With AMSET in r²SCAN, we obtain for triclinic Cd<sub>15</sub>SnGe<sub>16</sub>N<sub>32</sub> (space group No. 1) (temperature: 300, carriers: holes, doping: 19) a μ<sub>p</sub> at 300 K from AMSET of 4 cm² V⁻¹ s⁻¹, a S (AMSET, p = 10¹⁹ cm⁻³, T = 300 K) of 471 μV/K and a (S²σ)_max for hole doping (AMSET, T = 300 K) of 13.5 μW/(cm K²).
With AMSET in r²SCAN with spin-orbit coupling, we obtain for monoclinic SrMgCdP<sub>2</sub> (space group No. 14) (temperature: 300, carriers: holes, doping: 19) a μ<sub>p</sub> at 300 K from AMSET of 54 cm² V⁻¹ s⁻¹, a S (AMSET, p = 10¹⁹ cm⁻³, T = 300 K) of 271 μV/K and a (S²σ)_max for hole doping (AMSET, T = 300 K) of 25.0 μW/(cm K²).